1. 4H-SiC (space group #186), Mn substitutional on Si, 4H polytype, quasi-cubic (k) Si site, charge -2, 5 unpaired electrons, no free-carrier scattering, 1e20 defects/cm³: PBEsol (partly with r2SCAN force constants) + T-matrix and Boltzmann transport (remark: the same calculation in r2SCAN missed its lab check on dopants that give free carriers; the defect's scattering is probably a little low; leaves out scattering by the defect's spin or reorientation) phonon thermal conductivity normal to the c-axis at room temperature 205 W/m·K, lattice thermal conductivity along the c axis at room temperature 183 W/m·K